1. amorphous SiO2 bearing 4.1 OH groups per square nanometer, C atom (in a molecule with no bond to the surface; bonded to H, 2 C and Hf; one of 5 alike) of intact adsorbed HfCp(NMe2)3, coverage 0.69 per nm²: r2SCAN on r2SCAN+rVV10 geometries (remark: one small patch, and a learned potential made the glass; the surface is metastable, as it has a lower form; at best metastable, as a reacted form is lower) Bader charge of C (ground state) -0.18 e, Bader charge of C (with the core hole, counting its charge) -1.28 e, adsorbate's gain of Bader electrons with the core hole (which overstates the charge transfer) 0.06, range of the initial-state C 1s shifts over the like atoms (highest less lowest) 0.06 eV